Relaxed structures from a DFT study of Mn on Al's site at the As core of the perfect 60° dislocation in AlAs (F-43m)

They can include metastable forms and reference structures, such as a clean host or a free molecule. Learned potentials proposed many of the starting structures, and made any amorphous part.

The defect in the dipole's cell (Al287As288Mn, charge +1, net moment 3 μB), relaxed in r2SCAN:
576
Lattice="18.933 -19.7561 -0.9002 22.6942 19.7561 0.4501 0 0 16.0645" pbc="T T T"
As 24.821 -0.431 -0.259
As 11.161 -0.817 -0.136
As 23.023 -3.704 -0.008
Al 18.342 -2.867 -0.017
Al 25.333 -2.863 -0.005
Al 23.195 -6.169 0.125
As 16.099 -3.745 0.083
As 20.65 -16.873 0.206
Al 23.017 -16.032 0.201
As 23.203 -13.565 0.228
Al 25.567 -12.773 0.24
As 25.623 -10.277 0.216
Al 20.944 -9.454 0.213
As 20.885 -6.99 0.15
As 27.972 -6.91 0.184
Al 16.273 -6.195 0.221
Al 30.31 -5.987 0.243
As 30.357 -3.42 0.154
Al 16.133 -16.059 0.266
As 16.293 -13.605 0.323
Al 18.594 -12.75 0.261
As 18.637 -10.289 0.262
Al 27.965 -9.43 0.255
Al 14.075 -9.511 0.382
As 14.019 -7.083 0.384
Al 11.609 -3.167 0.378
Al 32.898 -2.761 0.45
As 11.782 -10.311 0.51
Al 9.447 -6.41 0.617
As 40.475 -0.438 0.606
Al 35.97 0.432 0.645
As 7.128 -7.076 0.725
As 9.409 -4.02 0.742
As 33.578 -0.364 0.707
As 36.521 2.852 0.783
Al 5.144 -2.858 0.88
Al 34.489 7.032 0.9
Al 1.211 0.45 1.043
Al 32.188 3.942 0.951
As 32.17 6.342 1.005
As 5.708 -0.442 1.069
Al 8.089 0.392 1.089
As 8.757 2.742 1.116
As 29.926 3.113 1.067
Al 29.838 10.267 1.105
As 11.332 6.07 1.242
Al 27.579 7.075 1.176
As 13.682 9.48 1.248
As 27.537 9.497 1.2
Mn 11.292 3.47 1.334
As 25.326 6.186 1.3
Al 13.64 6.962 1.308
As 20.681 9.45 1.332
Al 16.024 10.291 1.313
Al 22.986 10.289 1.3
As 23.042 12.748 1.329
As 16.092 12.776 1.314
Al 25.345 13.603 1.285
As 16.255 2.856 1.449
Al 25.46 3.742 1.362
As 18.413 6.158 1.375
Al 20.721 6.988 1.362
Al 18.45 13.573 1.352
As 18.655 16.038 1.411
As 25.522 16.058 1.367
Al 21.028 16.885 1.412
As 23.219 2.861 1.466
Al 18.564 3.693 1.468
As 14.391 -0.506 1.595
Al 16.657 0.412 1.649
As 21.361 -0.436 1.73
As 28.263 -0.365 1.735
Al 23.625 0.425 1.711
As 19.52 -3.711 2.013
As 26.62 -3.649 2.045
Al 21.803 -2.874 1.973
Al 30.254 0.918 2.005
As 24.403 -6.974 2.148
Al 14.922 -2.905 2.059
Al 28.966 -2.761 2.096
Al 19.541 -16.034 2.224
Al 22.053 -12.74 2.237
As 22.109 -10.271 2.223
Al 24.441 -9.454 2.215
As 17.427 -7.011 2.228
Al 19.711 -6.168 2.151
Al 26.73 -6.13 2.171
As 17.214 -16.906 2.263
As 19.725 -13.574 2.263
Al 15.196 -12.757 2.345
As 29.118 -10.296 2.289
Al 17.496 -9.464 2.276
As 31.482 -6.878 2.279
As 15.214 -10.319 2.373
Al 12.866 -6.3 2.402
Al 33.865 -6.132 2.417
As 12.75 -3.873 2.386
Al 10.63 -9.548 2.539
As 34.033 -3.651 2.466
Al 36.469 -2.866 2.524
As 10.6 -7.141 2.601
As 37.027 -0.442 2.643
Al 39.401 0.42 2.626
Al 6.048 -6.223 2.757
Al 8.445 -3.102 2.796
Al 32.657 0.693 2.754
Al 35.518 3.778 2.81
As 6.136 -3.784 2.861
As 33.226 3.062 2.932
As 35.593 6.205 2.888
As 9.091 -0.737 3.048
As 2.281 -0.41 3.049
Al 31.031 7.1 3.034
Al 4.645 0.457 3.073
As 5.205 2.88 3.116
Al 7.638 3.633 3.115
Al 28.776 3.903 3.104
As 30.995 9.509 3.093
As 7.791 6.126 3.153
As 28.739 6.312 3.166
Al 10.17 6.934 3.207
Al 12.507 10.346 3.236
Al 26.41 10.312 3.224
As 14.886 6.14 3.33
Al 24.175 7.011 3.313
As 17.195 9.454 3.328
As 24.126 9.461 3.299
Al 19.523 10.274 3.34
As 26.439 12.753 3.276
Al 21.918 13.58 3.347
As 12.733 2.73 3.365
As 26.609 2.906 3.372
Al 15.014 3.654 3.442
As 21.892 6.163 3.373
Al 17.213 6.976 3.37
As 19.591 12.741 3.356
As 22.123 16.04 3.412
Al 24.455 16.916 3.387
As 19.773 2.865 3.498
Al 22.053 3.708 3.461
Al 13.223 0.341 3.572
As 17.883 -0.435 3.697
Al 20.158 0.42 3.699
Al 27.047 0.495 3.698
As 24.822 -0.431 3.758
As 23.024 -3.704 4.009
Al 18.334 -2.867 3.996
Al 25.333 -2.863 4.012
Al 23.195 -6.169 4.141
As 16.086 -3.737 4.091
As 20.648 -16.872 4.228
Al 23.014 -16.029 4.223
As 23.203 -13.563 4.246
Al 25.566 -12.771 4.25
As 25.621 -10.276 4.234
Al 20.943 -9.454 4.229
As 20.885 -6.99 4.167
As 27.971 -6.907 4.204
Al 16.271 -6.189 4.233
As 30.357 -3.421 4.171
Al 16.133 -16.058 4.284
As 16.292 -13.604 4.342
Al 18.594 -12.749 4.278
As 18.637 -10.289 4.279
Al 27.961 -9.426 4.275
Al 30.31 -5.987 4.26
Al 14.076 -9.516 4.392
As 14.021 -7.088 4.386
Al 11.636 -3.079 4.42
As 11.184 -0.693 4.361
As 11.782 -10.312 4.525
Al 32.898 -2.761 4.466
Al 9.454 -6.396 4.636
As 40.476 -0.439 4.627
As 7.135 -7.069 4.743
As 33.577 -0.364 4.723
Al 35.969 0.433 4.662
As 9.445 -4.005 4.763
As 36.52 2.852 4.8
Al 5.15 -2.845 4.883
Al 34.489 7.031 4.915
Al 8.161 0.37 5.012
Al 32.187 3.942 4.967
As 32.17 6.342 5.021
As 5.742 -0.428 5.066
Al 1.213 0.449 5.067
As 8.859 2.766 5.125
As 29.926 3.112 5.083
Al 29.841 10.272 5.121
As 11.332 6.023 5.25
Al 27.58 7.077 5.192
As 27.54 9.5 5.216
Al 11.392 3.48 5.271
As 25.327 6.187 5.316
Al 13.666 6.941 5.315
As 13.673 9.462 5.262
As 20.683 9.453 5.347
Al 16.02 10.281 5.328
Al 22.988 10.291 5.315
As 16.088 12.768 5.33
As 23.044 12.75 5.344
Al 25.347 13.606 5.298
Al 25.461 3.742 5.378
As 18.416 6.162 5.39
Al 20.724 6.991 5.378
Al 18.447 13.57 5.368
As 18.654 16.035 5.428
As 25.528 16.063 5.377
Al 21.028 16.884 5.431
As 16.283 2.857 5.479
As 23.219 2.861 5.482
Al 18.585 3.7 5.493
As 14.453 -0.516 5.642
As 21.358 -0.436 5.745
Al 16.703 0.415 5.678
Al 23.623 0.425 5.726
As 28.264 -0.366 5.75
As 19.518 -3.71 6.025
Al 21.801 -2.874 5.987
Al 30.254 0.917 6.021
As 26.62 -3.649 6.063
Al 14.943 -2.918 6.1
Al 28.966 -2.762 6.112
Al 19.54 -16.032 6.243
As 22.108 -10.269 6.24
Al 24.439 -9.454 6.231
As 17.424 -7.009 6.241
As 24.403 -6.975 6.164
Al 19.708 -6.167 6.166
Al 26.73 -6.13 6.189
As 17.213 -16.906 6.28
As 19.725 -13.573 6.279
Al 22.053 -12.737 6.253
As 29.123 -10.319 6.296
Al 17.494 -9.463 6.29
As 31.481 -6.886 6.294
Al 15.194 -12.752 6.362
As 15.21 -10.313 6.391
Al 12.878 -6.332 6.414
Al 33.864 -6.136 6.433
As 12.778 -3.915 6.386
As 34.031 -3.654 6.481
Al 36.467 -2.868 6.54
Al 10.629 -9.552 6.555
As 10.602 -7.146 6.616
Al 39.397 0.42 6.642
As 37.025 -0.444 6.659
Al 6.038 -6.232 6.771
Al 8.409 -3.138 6.795
Al 32.656 0.694 6.77
Al 35.517 3.779 6.826
As 6.103 -3.793 6.873
As 33.225 3.062 6.948
As 35.593 6.206 6.905
Al 31.03 7.099 7.05
As 8.889 -0.726 7.084
As 2.307 -0.409 7.064
Al 4.683 0.455 7.081
As 5.24 2.879 7.12
Al 7.676 3.635 7.132
Al 28.777 3.903 7.119
As 30.994 9.507 7.109
As 7.789 6.124 7.169
As 28.739 6.311 7.182
Al 10.163 6.91 7.238
Al 26.408 10.309 7.24
Al 24.175 7.01 7.329
As 17.195 9.454 7.344
As 24.124 9.46 7.315
Al 12.509 10.337 7.252
As 26.431 12.748 7.292
As 12.669 2.792 7.364
As 26.609 2.906 7.387
Al 15.022 3.672 7.441
As 14.89 6.149 7.352
As 21.893 6.164 7.39
Al 17.224 6.978 7.387
Al 19.525 10.275 7.356
As 19.593 12.742 7.373
Al 21.922 13.581 7.363
As 22.132 16.041 7.428
Al 24.467 16.917 7.403
Al 13.239 0.4 7.546
As 19.783 2.864 7.52
Al 22.06 3.709 7.481
As 17.898 -0.437 7.728
Al 20.169 0.42 7.722
Al 27.047 0.494 7.713
As 24.821 -0.431 7.773
As 11.161 -0.829 7.881
As 23.023 -3.704 8.023
Al 18.346 -2.869 8.018
Al 25.332 -2.862 8.027
As 16.103 -3.748 8.119
As 20.661 -16.872 8.238
Al 23.033 -16.032 8.232
As 25.621 -10.279 8.249
Al 20.942 -9.453 8.245
As 20.884 -6.989 8.182
As 27.972 -6.918 8.216
Al 23.195 -6.169 8.157
As 30.356 -3.424 8.186
Al 16.129 -16.058 8.298
As 23.204 -13.565 8.26
Al 25.565 -12.772 8.273
Al 18.593 -12.748 8.293
As 18.635 -10.288 8.294
Al 27.965 -9.44 8.288
Al 16.274 -6.198 8.254
Al 30.31 -5.992 8.276
As 16.291 -13.603 8.356
Al 14.075 -9.512 8.415
As 14.02 -7.083 8.418
Al 11.611 -3.174 8.404
As 11.782 -10.311 8.543
Al 32.897 -2.763 8.482
Al 9.447 -6.409 8.648
As 40.48 -0.439 8.638
As 33.576 -0.365 8.739
Al 35.968 0.432 8.677
As 7.128 -7.075 8.757
As 9.408 -4.018 8.773
As 36.517 2.851 8.815
Al 5.157 -2.846 8.913
Al 34.489 7.032 8.933
Al 32.187 3.942 8.984
As 32.17 6.343 9.037
As 5.745 -0.424 9.102
Al 8.154 0.389 9.123
Al 1.218 0.45 9.074
As 29.925 3.113 9.1
Al 29.838 10.268 9.137
As 8.854 2.779 9.163
Al 27.58 7.075 9.209
As 27.537 9.498 9.232
Al 11.365 3.506 9.333
As 11.329 6.034 9.282
As 25.327 6.187 9.332
Al 13.67 6.945 9.344
As 13.673 9.463 9.281
Al 16.021 10.281 9.346
Al 22.988 10.291 9.332
As 16.088 12.767 9.346
Al 25.348 13.607 9.317
Al 25.464 3.742 9.395
As 18.414 6.159 9.408
Al 20.724 6.989 9.395
As 20.682 9.451 9.364
As 23.045 12.75 9.362
Al 18.448 13.569 9.384
As 18.654 16.034 9.443
As 25.533 16.064 9.399
Al 21.029 16.884 9.444
As 16.261 2.853 9.485
As 23.225 2.861 9.499
Al 18.574 3.695 9.502
As 14.401 -0.509 9.628
Al 16.669 0.406 9.684
Al 23.629 0.425 9.745
As 21.366 -0.438 9.764
As 28.263 -0.366 9.766
As 19.524 -3.713 10.046
Al 21.806 -2.876 10.006
Al 30.254 0.917 10.036
As 26.62 -3.65 10.076
Al 14.924 -2.916 10.095
Al 28.966 -2.762 10.127
Al 19.539 -16.033 10.25
Al 24.439 -9.455 10.248
As 24.403 -6.975 10.179
Al 19.712 -6.169 10.184
Al 26.73 -6.13 10.201
As 17.213 -16.906 10.292
As 19.725 -13.573 10.293
Al 22.053 -12.738 10.269
As 22.107 -10.27 10.254
As 29.123 -10.316 10.316
Al 17.496 -9.466 10.308
As 17.429 -7.014 10.261
As 31.481 -6.885 10.311
Al 15.195 -12.756 10.378
As 15.213 -10.318 10.407
Al 12.866 -6.298 10.436
Al 33.864 -6.136 10.45
As 12.747 -3.87 10.419
As 34.032 -3.654 10.497
Al 10.63 -9.547 10.571
As 10.6 -7.14 10.633
Al 36.469 -2.868 10.555
As 37.027 -0.444 10.673
Al 39.4 0.42 10.654
Al 6.048 -6.223 10.789
Al 8.444 -3.106 10.828
Al 32.656 0.694 10.786
Al 35.516 3.779 10.842
As 6.135 -3.782 10.894
As 35.593 6.205 10.921
As 33.225 3.062 10.964
As 9.082 -0.738 11.096
As 2.293 -0.409 11.078
Al 4.662 0.457 11.105
As 5.236 2.88 11.14
Al 28.778 3.903 11.137
Al 31.031 7.101 11.066
As 30.996 9.51 11.125
Al 7.672 3.643 11.179
As 7.787 6.13 11.192
As 28.74 6.312 11.199
Al 10.161 6.915 11.278
Al 24.176 7.011 11.345
As 24.126 9.462 11.332
Al 12.509 10.339 11.273
Al 26.41 10.313 11.256
As 26.439 12.753 11.308
As 12.67 2.755 11.361
As 26.611 2.906 11.405
As 14.887 6.142 11.374
As 21.893 6.163 11.406
Al 17.221 6.975 11.406
As 17.194 9.452 11.362
Al 19.523 10.273 11.373
As 19.591 12.74 11.389
Al 21.919 13.58 11.378
As 22.126 16.04 11.443
Al 24.46 16.917 11.418
As 19.78 2.863 11.528
Al 15.009 3.661 11.458
Al 22.058 3.708 11.493
Al 13.193 0.324 11.575
As 17.886 -0.437 11.731
Al 20.162 0.418 11.731
Al 27.049 0.495 11.731
As 24.824 -0.432 11.792
As 23.026 -3.705 12.042
Al 18.337 -2.87 12.028
Al 25.335 -2.864 12.044
As 16.09 -3.743 12.123
As 20.646 -16.872 12.249
Al 23.01 -16.029 12.241
As 20.886 -6.99 12.2
As 27.971 -6.908 12.23
Al 23.196 -6.17 12.174
As 30.357 -3.421 12.202
Al 16.133 -16.059 12.314
As 23.202 -13.563 12.275
Al 18.594 -12.75 12.309
Al 25.565 -12.77 12.299
As 18.637 -10.29 12.312
As 25.621 -10.276 12.265
Al 20.944 -9.455 12.262
Al 27.961 -9.426 12.303
Al 16.272 -6.194 12.266
Al 30.31 -5.987 12.291
As 16.292 -13.604 12.373
Al 14.075 -9.514 12.425
As 14.02 -7.086 12.421
As 11.172 -0.683 12.407
Al 11.635 -3.07 12.454
Al 32.898 -2.761 12.497
As 11.782 -10.311 12.558
Al 9.454 -6.394 12.668
As 40.475 -0.439 12.655
Al 35.969 0.432 12.692
As 7.136 -7.068 12.774
As 9.447 -4.002 12.796
As 33.577 -0.364 12.754
As 36.52 2.852 12.831
Al 5.149 -2.846 12.919
Al 34.489 7.032 12.948
Al 32.188 3.942 13
As 5.739 -0.43 13.105
Al 1.212 0.449 13.092
Al 8.156 0.369 13.063
As 29.926 3.113 13.117
As 32.17 6.342 13.053
As 8.852 2.764 13.187
Al 27.581 7.077 13.224
As 27.54 9.5 13.248
Al 29.841 10.273 13.153
Al 11.384 3.48 13.35
As 11.329 6.024 13.305
As 25.327 6.187 13.348
As 13.672 9.463 13.299
Al 22.988 10.291 13.347
Al 25.346 13.606 13.331
Al 25.461 3.742 13.411
As 18.416 6.162 13.426
Al 13.663 6.942 13.366
Al 20.724 6.99 13.411
As 20.682 9.452 13.38
Al 16.02 10.281 13.364
As 23.043 12.75 13.376
As 16.088 12.768 13.363
Al 18.447 13.569 13.4
As 25.527 16.062 13.41
As 16.274 2.857 13.494
As 23.22 2.861 13.515
Al 18.578 3.698 13.513
As 18.654 16.034 13.459
Al 21.028 16.884 13.461
As 14.442 -0.517 13.654
Al 16.692 0.413 13.703
As 21.358 -0.436 13.778
As 28.265 -0.365 13.783
Al 23.623 0.425 13.759
Al 21.801 -2.875 14.02
As 19.518 -3.711 14.059
As 26.621 -3.649 14.094
Al 14.941 -2.917 14.124
Al 28.967 -2.761 14.144
Al 30.255 0.918 14.054
As 24.404 -6.974 14.196
Al 19.709 -6.168 14.2
Al 26.731 -6.13 14.219
As 17.214 -16.907 14.309
Al 19.541 -16.033 14.269
As 19.725 -13.574 14.31
Al 22.053 -12.74 14.286
As 22.109 -10.271 14.272
As 29.118 -10.3 14.321
Al 17.495 -9.464 14.324
Al 24.441 -9.453 14.265
As 17.425 -7.011 14.275
As 31.482 -6.879 14.326
Al 15.195 -12.752 14.394
As 15.21 -10.313 14.423
Al 12.875 -6.326 14.448
As 12.774 -3.907 14.421
Al 33.864 -6.132 14.465
As 34.032 -3.651 14.513
Al 10.629 -9.551 14.587
As 10.602 -7.146 14.649
Al 36.468 -2.867 14.571
As 37.025 -0.443 14.69
Al 39.398 0.42 14.672
Al 6.038 -6.234 14.803
Al 8.409 -3.137 14.83
Al 32.658 0.694 14.802
As 6.103 -3.797 14.907
Al 35.518 3.779 14.858
As 35.593 6.206 14.937
As 33.226 3.062 14.981
As 8.886 -0.731 15.133
As 2.292 -0.411 15.094
Al 4.663 0.453 15.112
As 5.201 2.878 15.142
Al 31.03 7.099 15.082
As 30.994 9.508 15.141
Al 7.626 3.624 15.188
Al 28.776 3.903 15.152
As 7.791 6.12 15.205
As 28.739 6.311 15.215
Al 10.168 6.931 15.305
As 24.123 9.459 15.348
Al 12.507 10.345 15.289
Al 26.407 10.308 15.272
As 26.431 12.747 15.324
As 12.691 2.79 15.379
As 26.609 2.906 15.421
As 14.887 6.149 15.393
As 21.891 6.163 15.422
Al 17.216 6.978 15.422
Al 24.174 7.009 15.361
As 17.196 9.455 15.378
Al 19.524 10.275 15.389
As 19.593 12.742 15.405
Al 21.921 13.581 15.395
Al 24.462 16.916 15.434
As 19.774 2.865 15.546
Al 15.002 3.665 15.457
Al 22.053 3.707 15.51
As 22.128 16.04 15.46
Al 13.242 0.426 15.558
Al 27.047 0.494 15.746
As 17.889 -0.435 15.757
Al 20.162 0.421 15.752
